ordered CaMg₀.₇₅Zn₀.₂₅ (space group No. 123)
functional: r²SCAN
plasma energy: 5.21 eV
square root of the mean-square Fermi velocity: 6.44 ×10⁵ m/s
ρ_0λ product: 12.7 ×10⁻¹⁶ Ω m²
min. plasma freq.: 5.18 eV
maximum plasma frequency: 5.26 eV
product of resistivity and electron mean free path along the most favourable axis: 12.6 ×10⁻¹⁶ Ω m²

Ag₂La₃Ru (space group No. 10)
functional: r²SCAN
plasma energy: 3.62 eV
square root of the mean-square Fermi velocity: 4.01 ×10⁵ m/s
ρ_0λ product: 16.0 ×10⁻¹⁶ Ω m²
min. plasma freq.: 3.46 eV
maximum plasma frequency: 3.84 eV
product of resistivity and electron mean free path along the most favourable axis: 14.7 ×10⁻¹⁶ Ω m²

CaRu₂Si₂Sr (space group No. 99)
functional: r²SCAN
plasma energy: 1.99 eV
square root of the mean-square Fermi velocity: 3.21 ×10⁵ m/s
ρ_0λ product: 42.2 ×10⁻¹⁶ Ω m²
min. plasma freq.: 1.36 eV
maximum plasma frequency: 2.23 eV
product of resistivity and electron mean free path along the most favourable axis: 34.1 ×10⁻¹⁶ Ω m²

Co₂SnZr₂ (space group No. 65)
functional: r²SCAN
plasma energy: 3.04 eV
square root of the mean-square Fermi velocity: 3.02 ×10⁵ m/s
ρ_0λ product: 17.8 ×10⁻¹⁶ Ω m²
min. plasma freq.: 2.04 eV
maximum plasma frequency: 3.85 eV
product of resistivity and electron mean free path along the most favourable axis: 11.3 ×10⁻¹⁶ Ω m²